Calculated properties

HSE06+D3 run on RhScBr6 (space group C2) finished: lowest optical phonon at the zone centre (negative if imaginary) = 61.53 cm⁻¹
r2SCAN run on Ga4AlAs3N2 (space group C2), at 8 GPa finished: lowest optical phonon at the zone centre (negative if imaginary) = 109.8 cm⁻¹
PET-MAD-S 1.6 (machine-learned potential) run on orthorhombic ZrTi₂Pd₃Zn₆ (space group Imm2, No. 44) finished: lowest optical phonon at the zone centre (negative if imaginary) = 39.52 cm⁻¹
r2SCAN run on monoclinic RbAgAu₂Se₂ (space group C2/m, No. 12) finished: lowest optical phonon at the zone centre (negative if imaginary) = 39.80 cm⁻¹, mean electronic relative permittivity = 5.495, long-wavelength refractive index (mean over directions) = 2.344
r2SCAN run on tetragonal MgTiN₂ (space group I4₁/amd, No. 141) (remark: doubtful) finished: lowest optical phonon at the zone centre (negative if imaginary) = -160.1 cm⁻¹
SevenNet-0+D3(BJ) (machine-learned potential) run on rhombohedral B₅P₃Sb₂ (space group R3m, No. 160), ε_biax = +2% in the (0001) plane finished: lowest optical phonon at the zone centre (negative if imaginary) = 62.43 cm⁻¹
HSE06 run on hexagonal LaCu₂Ag₃ (space group P6/mmm, No. 191) finished: lowest optical phonon at the zone centre (negative if imaginary) = 44.35 cm⁻¹
HSE06 run on orthorhombic CoIrGe₂ (space group Pmn2₁, No. 31) (remark: doubtful: it relaxed to a cell whose proportions differ from the given one's by over 8%) finished: lowest optical phonon at the zone centre (negative if imaginary) = 85.14 cm⁻¹
PBEsol run on BaHfN2 (space group P4/nmm) finished: lowest optical phonon at the zone centre (negative if imaginary) = 66.21 cm⁻¹
HSE03 run on LiCd2GaS4 (space group I-42m), +3% biaxial strain in the (001) plane finished: lowest optical phonon at the zone centre (negative if imaginary) = 67.98 cm⁻¹
r²SCAN+D3(BJ) run on monoclinic C₂ZnN₂S₂ (space group P2₁/c, No. 14) finished: lowest optical phonon at the zone centre (negative if imaginary) = 22.81 cm⁻¹
PBEsol run on tetragonal AlCdPt₂In₂ (space group P4̄m2, No. 115), in the MgCdPt₂In₂ lattice finished: lowest optical phonon at the zone centre (negative if imaginary) = 67.03 cm⁻¹
HSE06 run on trigonal Ta₂NbRh₉ (space group P3̄m1, No. 164) finished: lowest optical phonon at the zone centre (negative if imaginary) = 99.90 cm⁻¹
PET-MAD-S 1.6 (machine-learned potential) run on Zr2Mo3Ir (space group R-3m), +1.5% shear strain between [11-20] and [1-100] finished: lowest optical phonon at the zone centre (negative if imaginary) = 86.99 cm⁻¹
SevenNet-l3i5 (machine-learned potential) run on Ta3Te (space group Pm-3n) finished: lowest optical phonon at the zone centre (negative if imaginary) = 77.75 cm⁻¹
MACE-MPA-0 (machine-learned potential) run on rhombohedral Pd₂NiIn₄ (space group R3̄m, No. 166), in the Pd₂NiSn₄ lattice finished: lowest optical phonon at the zone centre (negative if imaginary) = 63.75 cm⁻¹
MACE-MPA-0+D3(BJ) (machine-learned potential) run on orthorhombic Ca₄Bi₆O₁₃ (space group Amm2, No. 38) finished: lowest optical phonon at the zone centre (negative if imaginary) = 50.80 cm⁻¹
PBEsol run on monoclinic PbTiO₃ (space group C2/m, No. 12) finished: lowest optical phonon at the zone centre (negative if imaginary) = 52.98 cm⁻¹
vdW-DF2 run on VF5 (space group P4/n), at 1.5 GPa finished: lowest optical phonon at the zone centre (negative if imaginary) = 64.67 cm⁻¹
PET-OMat-S (machine-learned potential) run on tetragonal Mg₂Zr₂Li (space group I4/mmm, No. 139) (remark: doubtful: it relaxed to a cell whose proportions differ from the given one's by over 8%) finished: lowest optical phonon at the zone centre (negative if imaginary) = 87.10 cm⁻¹
PBEsol run on B1 ScS, +3.6% [110] uniaxial strain, lateral dimensions fixed finished: lowest optical phonon at the zone centre (negative if imaginary) = 287.8 cm⁻¹
r2SCAN run on tetragonal MgTaCo₂ (space group P4/mmm, No. 123), ε_biax = +0.8% in the (001) plane finished: lowest optical phonon at the zone centre (negative if imaginary) = 149.4 cm⁻¹
PBEsol run on RuO2 (space group P42/mnm), +3% biaxial strain in the (110) plane, other dimensions held finished: lowest optical phonon at the zone centre (negative if imaginary) = 175.2 cm⁻¹
r²SCAN+rVV10 run on monoclinic ordered Sn₀.₇₅Ge₀.₂₅Se (space group Pm, No. 6), -1.5% [010] uniaxial strain finished: lowest optical phonon at the zone centre (negative if imaginary) = 34.09 cm⁻¹